Computed values

Ta2AsP(0 1 0) surface (Imm2, orthorhombic), 8.5 Å film by PBEsol → density of states within about 0.2 eV of the Fermi level 0.654 states/eV per atom
GaSc3N4(1 0 0) surface (I4/mmm, tetragonal), 6.7 Å film by PBE → surface energy 1.03 J/m2
MnFePdNi5 (Amm2) by PBE → lattice constant a 3.612 Å, lattice constant b 7.242 Å, lattice constant c 7.278 Å, density 8.909 g/cm³, mean distance to the nearest neighbour 2.500 Å, mean distance from Ni to its 12 nearest neighbours 2.557 Å
In5AlPAs5 (Pm, monoclinic) by PET-MAD-S 1.6 (machine-learned potential) → volume 26.9 Å³/atom
InSn3 (Pm-3m, cubic), neutral In vacancy defect (v(In)), 32-atom cell by PBE (remark: doubtful) → density of states within about 0.4 eV of the Fermi level 0.571 states/eV per atom
GeSc2Te4(1 0 0) surface (I-4m2, tetragonal), 5.8 Å film by PBEsol → mean distance to the nearest neighbour 2.757 Å, distance between the film's outermost nuclei 3.666 Å, shortest distance between two atoms 2.722 Å
ilmenite-type NaNbO3 (R-3), neutral Nb vacancy, 40-atom cell, from the pure elements by PET-OMat-S+D3(BJ) (machine-learned potential) → formation energy 16.16 eV
In2PAs (Cm, monoclinic), neutral In vacancy defect (v(In)) (site 5 of 6), 24-atom cell by PBE (remark: doubtful) → net spin moment of the cell 0.345 μB, largest spin moment on one atom 0.078 μB
PdTiSi2(0 1 0) surface (Pmc21, orthorhombic), 14.3 Å film by LDA (remark: doubtful: it includes the strain energy of another functional's geometry) → surface energy 1.83 J/m2
InVO4 (I41/a) by PBEsol → mean electronic relative permittivity 5.956, long-wavelength refractive index (mean over directions) 2.441
SiGe (P-3m1, trigonal), Al-on-Si substitution (Al(Si)) (next to 4 Si), 1 in 16 by r2SCAN → computed widest gap near the Fermi level 0.407 eV, computed gap between filled and empty levels 0.000 eV; vs lab value: Si0.5Ge0.5 (alloy, amorphous): optical gap = 1.45 eV (film, hydrogenated a-Si,Ge:H, about 50 at.% Ge, glow discharge, Tauc plot)
TaMoS2Se2 (P3m1, trigonal), As-on-S substitution (As(S)) (next to 3 Ta), 1 in 8 by PBE+D3(BJ) → lattice constant a 3.291 Å, lattice constant c 12.38 Å, mean distance from the doped site to its 3 nearest neighbours 2.575 Å, change in volume per atom 0.382 %